1. half-Heusler IrMnSb, biaxially strained by +2.25% in the (111) plane, cell otherwise fixed: DFT-PBEsol net magnetic moment μ 1.0 μ_B/atom [experiment: unstrained IrMnSb (C1_b half-Heusler, F-43m): saturation moment per atom 1.27 μB]
2. Eu4Sn2Si3Ge (Amm2): PBE+U net magnetic moment μ 0.0 μ_B/atom